DFT results

Formula, Space group, Theory, Result
Sr₂YOsO₆, "P2₁/c, monoclinic", r2SCAN shifted to the HSE06 gap, "refractive index at 589 nm in a direction 8° from the a axis 2.23; RI at 589 nm (along b) 2.23; refractive index (589 nm, nearly ⊥ ab plane) 2.31"
Rb2TlNbCl6, I4/m, r2SCAN+rVV10 shifted to the HSE06 gap, refractive index perpendicular to the c axis at 589 nm 1.84; refractive index for 589 nm light polarised parallel to the c-axis 1.79
Y₅Co₂O₁₂, "P1, triclinic", r2SCAN+U shifted to the HSE06 gap, "refractive index at 589 nm in a direction 23° from the a axis 2.56; index of refraction at 589 nm for light polarized 24° from the c-axis 2.80; n(589 nm, E nearly ⊥ ac) 3.28"
KErIn2Br6, R3, r2SCAN+rVV10 shifted to the HSE06 gap, refractive index perpendicular to the c axis at 589 nm 2.06; refractive index for 589 nm light polarised parallel to the c-axis 2.02
Na2LiY3Se6, C2/m, r2SCAN+rVV10 shifted to the HSE06 gap, index of refraction at 589 nm for light polarized perpendicular to the ab-plane 2.43; refractive index along the a axis at 589 nm 2.58; RI at 589 nm (along b) 2.58
pseudocubic CdIn₂Se₄, -, r2SCAN+rVV10 shifted to the HSE06 gap, refractive index perpendicular to the c axis at 589 nm 2.85; refractive index for 589 nm light polarised parallel to the c-axis 2.92
Ba₃AlN₃, "P6₃/m, hexagonal", r2SCAN shifted to the HSE06 gap, refractive index perpendicular to the c axis at 589 nm 3.04; refractive index for 589 nm light polarised parallel to the c-axis 2.45
Ag3AuF6, P21/c, r2SCAN shifted to the HSE06 gap, index of refraction at 589 nm for light polarized 28° from the c-axis 2.17; refractive index at 589 nm in a direction 52° from the a axis 2.41; RI at 589 nm (along b) 2.45
LaIn2AlSe6, C2/c, r2SCAN+rVV10 shifted to the HSE06 gap, index of refraction at 589 nm for light polarized 22° from the c-axis 2.89; RI at 589 nm (along b) 2.91; refractive index at 589 nm in a direction 46° from the a axis 3.06
PrTbH₂Br₄, "P6̄m2, hexagonal", r2SCAN+rVV10 shifted to the HSE06 gap, refractive index perpendicular to the c axis at 589 nm 2.18; refractive index for 589 nm light polarised parallel to the c-axis 2.08
Na2Sn(BO3)2, R-3, r2SCAN shifted to the HSE06 gap, refractive index perpendicular to the c axis at 589 nm 1.70; refractive index for 589 nm light polarised parallel to the c-axis 1.63
YTa3O9, Pnma, r2SCAN shifted to the HSE06 gap, refractive index along the a axis at 589 nm 2.21; RI at 589 nm (along b) 2.27; refractive index for 589 nm light polarised parallel to the c-axis 2.18
La₃NSe₃, "C2/m, monoclinic", r2SCAN+rVV10 shifted to the HSE06 gap, index of refraction at 589 nm for light polarized perpendicular to the ab-plane 2.75; RI at 589 nm (along b) 2.78; refractive index along the a axis at 589 nm 2.85
C₁₄H₁₂Co₃N₂O₁₂, "P1̄, triclinic", r2SCAN+rVV10 shifted to the HSE06 gap, index of refraction at 589 nm along a principal axis tilted 41° from b 1.65; refractive index at 589 nm in a direction 35° from the a axis 1.86; index of refraction at 589 nm for light polarized 45° from the c-axis 1.93
Na₂TlSbBr₆, "R3, rhombohedral", r2SCAN+rVV10 shifted to the HSE06 gap, refractive index perpendicular to the c axis at 589 nm 2.22; refractive index for 589 nm light polarised parallel to the c-axis 2.21
Ba₃MgGeN₄, "Pnna, orthorhombic", r2SCAN shifted to the HSE06 gap, refractive index along the a axis at 589 nm 2.54; RI at 589 nm (along b) 2.58; refractive index for 589 nm light polarised parallel to the c-axis 2.58